Calculated properties

Calculations on RhNiCu3Al5 (space group P4mm) (+2% biaxial strain parallel to (100)) with DFT (PBEsol) yield an average DOS within approximately ±0.2 eV of the Fermi level of 0.307 states/eV per atom, an E(ε) − E(0) of 3.951 meV per atom and a mean in-plane stress σ∥ (positive = tensile) of 2.227 GPa.
Calculations on FePt2Ni (space group P4/mmm) (+0.75% biaxial strain in the (001) plane) with r2SCAN meta-GGA yield an average DOS within approximately ±0.2 eV of the Fermi level of 0.578 states/eV per atom, a mean Fermi speed of 4.332 10⁵ m/s, a spin polarization ratio near the Fermi energy of -54.52 %, a largest local spin magnetic moment μ_spin of 3.503 μ_B, an E(ε) − E(0) of 1.342 meV per atom and a mean in-plane stress σ∥ (positive = tensile) of 2.195 GPa.
With GAM, we obtain for Ti2BiSb3 (space group Fmm2) (+1% biaxial strain parallel to (001)) an average DOS within approximately ±0.2 eV of the Fermi level of 0.466 states/eV per atom, an E(ε) − E(0) of 1.379 meV per atom and a mean in-plane stress σ∥ (positive = tensile) of 1.659 GPa.
Calculations on TiVB2 (space group Pmc21) (at a pressure of 10 GPa) with DFT (PBEsol) yield an average DOS within approximately ±0.2 eV of the Fermi level of 0.413 states/eV per atom.